DFT results

monoclinic ordered K0.25Na0.75GaTe2 (P2_1) was studied in r²SCAN, where its volumetric mass density equals 4.38 g/cm^3, its energy relative to competing phases equals 16 meV per atom and its cohesion energy equals 2.84 eV/atom. tetragonal Ir2AgP2Br (I4/mmm) was studied in r²SCAN, where its volume per atom equals 19.9 Å³ per atom.